Computed values

| compound | symmetry | system | method | remark | result |
|---|---|---|---|---|---|
| amorphous In-Ga oxide (In:Ga = 1:1) | - | O atom (bonded to 2 In and 1 Ga; 3.02 Å from the defect) at interstitial H (charge -1; as a hydroxyl; nearest metals In at 2.4 Å, Ga at 2.5 Å, In at 2.5 Å, In at 2.7 Å and Ga at 3.0 Å) | LAK on r²SCAN geometries | such values missed their lab check; a learned potential made the glass; metals trap two of the electrons, and in HSE06 such forms are almost never as stable as charge +1; includes a lasting rearrangement of the glass | electric quadrupole coupling constant C_Q of the O-17 nucleus 4.03 MHz |
| Ta impurity at the (11-22) symmetric tilt boundary with [1-100] tilt axis in hexagonal close-packed Ru | - | X_Ru substitutional at the GB, distance to GB plane 1.2 Å, one X atom per 0.95 nm² | r2SCAN | this method missed its lab check | E_seg vs. substitutional solute in bulk Ru (E_seg < 0: segregation favored) -0.12 eV |
| hydroxylated monoclinic ZrO2(-111), with 4.5 bridging OH per nm² | - | reaction O-H* + Ru(chd)(CO)3 → O-Ru(CO)3(chd·H)* (Ru(chd)(CO)3 = tricarbonyl(1,3-cyclohexadiene)ruthenium), 1.33 nm² cell, gas at 10 Pa | transition-state theory on optB88-vdW//r²SCAN+rVV10 | r2SCAN+rVV10 missed its lab check on sticking probabilities; a lower path may exist; with estimated vibrations | lg(k/s⁻¹) for the reaction starting from the adsorbed state, 250 °C -7.4 |
| Si0.5Ge0.5(100)-(2×1), with one H on each dimer atom | - | etch step (*Ge)(*GeH)(*Si)Si(OH) + H2O(g) → (*Ge)(*GeH)Si(OH)2 + *SiH (H2O breaking the Si-Si back bond), at the Si that starts bonded to O at 1.66, Si at 2.36, Ge at 2.40 and Ge at 2.47 Å, whose 2.36 Å bond breaks, 1.22 nm² cell | r²SCAN+rVV10 | this method missed its lab check on barriers; one random arrangement of the alloy | reaction barrier measured from the adsorbed initial state 1.58 eV; TS energy relative to isolated reactants 1.06 eV; reverse activation energy 1.58 eV |
| atomic Si adsorbed on Si-terminated C54-TiSi2(111) precovered with 8.8 Si per nm² | - | 1.36 nm² cell | RPBE//rev-vdW-DF2 | the same calculation in rev-vdW-DF2 missed its lab check on clean surfaces; the surface itself rearranges | shift in adsorption energy vs. the clean surface (positive if weaker) 0.37 eV |
| CH3C(CH2)CH2(a) → CH3C(CH)CH2(a) + H(a) on the Mo(321) facet | - | - | r²SCAN+rVV10//rev-vdW-DF2 | the same calculation in rev-vdW-DF2 missed its lab check | activation energy from the adsorbed reactant 0.89 eV |
| single Sn adatom on α-cristobalite SiO2(101) with 4.9 F per nm² | - | no reaction with the surface | r²SCAN+rVV10 | this method missed its lab check | −E_ads, relative to the free atom (positive for stable adsorption) 0.30 eV |
| reaction Ni(Me-amd)2(g) + 2 SiH3N(CH3)2(g) → NiSi2(s) + 2 CH3NC(CH3)NCH2(g) + 2 CH3NCH2(g) + 5 H2(g) | - | Me-amd: N,N'-dimethylacetamidinate | r²SCAN+rVV10//rev-vdW-DF2 | this method missed its lab check, putting depositions too far uphill | ΔE_el for the reaction 3.98 eV; reaction free energy at 200 °C with each gas at 1 bar -0.47 eV; reaction free energy at 300 °C with each gas at 1 bar -1.23 eV; reaction free energy at 400 °C with each gas at 1 bar -2.01 eV |
| clean In2O3(111) surface of the bixbyite phase | - | reaction In(dmae)* + Hdmae(g) → In(dmae)2* + H* (on O) (dmae = 2-dimethylaminoethoxide) at a top In atom (originally bonded to 5 O), periodic surface cell, 1.78 nm² in area | HSE06-D3(BJ)//r²SCAN+rVV10 | not checked against measurements; a state may be metastable | reaction energy for uptake of the ligand -0.78 eV |
| amorphous multicomponent oxide with In, Ga and Zn cations in a mole ratio of 1:4:1 | - | Ga atom (bonded to 4 O; 3.35 Å from the defect) at an O vacancy (charge +2; the missing O was bonded to 1 In and 2 Ga; nearest metals Ga at 2.6 Å, In at 2.7 Å, Ga at 3.1 Å, Ga at 3.3 Å and Zn at 3.4 Å) | r2SCAN | such values missed their lab check; a learned potential made the glass; includes a lasting rearrangement of the glass | ⁷¹Ga quadrupole coupling constant (C_Q) -10.3 MHz; asymmetry η_Q of the quadrupole coupling tensor 0.40 |
| a 3-atom Bi cluster on monolayer MoS2 | - | unreacted with the surface | PBEsol | the same calculation in r2SCAN+rVV10 missed its lab check | energy of the heaped or upright form less the flat-lying form 1.12 eV |
| clean Cu(111) | - | RuO4 adsorbed on a full inhibitor layer of butanoic acid (bound by nPrCOOH → C4H7O2* + ½ H2; 6.1 per nm²), less one molecule per cell,, 1.48 nm² of surface per supercell | r²SCAN+rVV10 | not checked against measurements; it binds more strongly between the inhibitors; the adsorbed precursor is ionized, so this holds only at about one per cell | molecular adsorption energy, E(surface + molecule) − E(surface) − E(molecule) -1.01 eV |
| dissociative ionization of gaseous MoF3(NH2) into MoF2(NH2) + F⁺ + 2 e⁻ by electron impact | - | - | PBE0-D3(BJ)//ωB97X-D3(BJ) | not checked against measurements | 0 K thermochemical threshold energy 21.92 eV |
| gas-phase dissociative ionization e⁻ + HfMeF → HfMe + F⁺ + 2 e⁻ | - | - | r²SCAN-D4//ωB97X-D3(BJ) | not checked against measurements; the spin-orbit correction may lower a closed shell slightly too much | 0 K thermochemical threshold energy 24.47 eV |
| aqueous cleavage of the Si-F bond of Si(OSiH3)(OH)2-F (a cluster model of fluorinated SiO2) by acid hydrolysis with H3O⁺ | - | 3 extra explicit H2O, [etchant] = 1 M, associative pathway | PBE0-D3(BJ)/SMD//B3LYP-D4 | this method missed its lab check; probably too high, as the hydronium must stay beside the bond | ΔG‡(25 °C, largest rise from reactants or any earlier minimum) 100.9 kJ mol⁻¹; log10(k_Eyring/s⁻¹) per bond at 25 °C with 1 mol/L etchant -4.9 |
| amorphous multicomponent oxide with In, Ga and Zn cations in a mole ratio of 10:1:1 | - | In atom (neighbours O at 2.07, 2.07, 2.13, 2.17 and 2.20 Å; nearest metal In at 3.13 Å), sample 2, generated by quenching, no defect introduced | r2SCAN | not checked against measurements; a learned potential made the glass | initial-state contribution to the In 1s binding energy shift from the average over In atoms in the defect-free film 0.23 eV |
| adsorbate-free (111) surface of CoSi2 whose outermost trilayer is Si-Co-Si | - | tetrakis(dimethylamido)hafnium adsorbed, 1.10 nm² of surface per supercell | transition-state theory on rev-vdW-DF2//r²SCAN+rVV10 | not checked against measurements | k_B T² d ln k_des/dT for molecular desorption at 250 °C 2.95 eV; log10 k_des (k_des in s⁻¹) for desorption of the intact molecule at 150 °C -10.3; log10 k_des (k_des in s⁻¹) for desorption of the intact molecule at 250 °C -3.5; log10 k_des (k_des in s⁻¹) for desorption of the intact molecule at 350 °C 1.0; log10 k_des (k_des in s⁻¹) for desorption of the intact molecule at 450 °C 4.3 |
| vacancy-compensated Y-doped HfO2 (monoclinic, P21/c) with 18.8% Y on cation sites and 4.69% vacancies on O sites | - | fully relaxed, single Hf26Y6O61 SQS | r²SCAN+rVV10 | - | mean Bader charge on Y atoms 2.24 e; mean Bader charge on Hf atoms 2.71 e; mean Bader charge on O atoms -1.38 e |
| non-crystalline Al2O3 with 7.2 F atoms per square nanometre | - | ligand transfer F* + Hhfac → hfac* + HF, which hands hfac to a top Al atom (originally bonded to 2 O and 2 F), periodic surface cell, 1.11 nm² in area | RPBE//r²SCAN+rVV10 | r2SCAN+rVV10 missed its lab check on barriers; a lower path may exist; one patch of a glass that a learned potential made; the barrier may be largely the molecule's release from another site; the surface is metastable, as it has a lower form | reaction barrier with respect to the adsorbed reactant 1.29 eV; transition state energy with respect to the separated reactants 1.00 eV; backward barrier from the adsorbed product state 0.57 eV |
| 3C-silicon carbide | F-43m, cubic | interstitial Fe (Fe_i) diffusion, path: the lowest for long-range travel, charge 0 | r2SCAN | not checked against measurements | E_m 2.82 eV; pressure derivative of the migration barrier, dE_m/dP 5.3 Å^3; dE_m/dε for in-plane biaxial strain, (001) plane (ε > 0 in tension, min. over orientations) -147 meV/%; dE_m/dε for in-plane biaxial strain, (001) plane (ε > 0 in tension, max. over orientations) -57 meV/%; minimum strain derivative of the migration barrier over orientations, uniaxial stress along [110] (tensile strain positive) -193 meV/%; (∂E_m/∂ε)_max over orientations, uniaxial stress along [110], tension positive 38 meV/% |
| GeAsSe | Pnna, orthorhombic | F substitutional on Se (F_Se) | HSE06 | a charge may not be stable; this method missed its lab check | charge-state transition level (+/0) referenced to the VBM 1.24 eV; charge-state transition level (+/0) under the CBM 1.07 eV; charge-state transition level (0/-) referenced to the VBM 1.36 eV; charge-state transition level (0/-) under the CBM 0.95 eV |
| gaseous OsBr4 | - | name: osmium tetrabromide | ωB97M-V without VV10//ωB97X-D3(BJ) | not checked against measurements; a ground state's spin is unsure | mean static electronic polarizability ⟨α⟩ 20.7 Å^3 |
| isolated Tc⁰–Te⁰ atom pair | - | lowest-lying state found, measured from the free-atom dissociation limit | scalar-relativistic Hartree-Fock | not checked against measurements | E_int at R = 0.8 Å 638.8 eV; E_int at R = 0.9 Å 405.2 eV; E_int at R = 1 Å 265.9 eV; E_int at R = 1.1 Å 177.5 eV; E_int at R = 1.2 Å 119.4 eV; E_int at R = 1.3 Å 81.31 eV |
| wurtzite AlN | P63mc | Sr on Al's site, charge -1, no free-carrier scattering, 1e20 defects/cm³, averaged over directions | r²SCAN + T-matrix and Boltzmann transport | this method missed its lab check on dopants that give free carriers | lattice thermal conductivity at 300 K with defect scattering from the mass difference only 166 W/(m·K) |